Simulation summary

With HISS, we obtain for an O vacancy plus H close to the interface between orthorhombic-phase Hf0.5Zr0.5O2(100) and amorphous SiO2 (distance from interface 1 into the amorphous SiO2: 1.9 Å) (remark: one site in one model; the passivant doesn't stay bonded at the defect; the same calculation in HSE06 missed its lab check) a trap level E_t(+1/-1) referenced to E_V of orthorhombic Hf0.5Zr0.5O2 of 4.81 eV.

Calculations on an O-vacancy defect near the Hf0.5Zr0.5O2(100) (orthorhombic)/Al2O3 (amorphous) interface (distance to interface 1 = 1.3 Å, in a-Al2O3, Al coordination number 3) with HISS (remark: one site in one model; includes a wider rearrangement of the stack; not converged with the cell's size; a lower structure may be missing; the same calculation in HSE06 missed its lab check) yield a trap level E_t(+2/0) referenced to E_V of orthorhombic Hf0.5Zr0.5O2 of 4.60 eV.